Calculated properties

crystal  space group  case  method  remark  result
zinc-blende AlAs  F-43m  Si on Al's site next to a vacancy of Al, charge 0, Cs symmetry  r2SCAN meta-GGA  the ground state's spin is unsure  mean Si–As distance over 4 neighbors of the defect Si atom in a 64-site cell with one k-point 2.398 Å; net spin magnetic moment 2 Bohr magnetons
CuAu-I ordered InGaAs2  P-4m2  Si on Ga's site, In and Ga in alternate (001) planes (the real alloy is mostly random), charge +1, D2d symmetry  PBEsol at r²SCAN's lattice  -  mean Si–As distance over 4 neighbors of the defect Si atom in a 64-site cell with one k-point 2.418 Å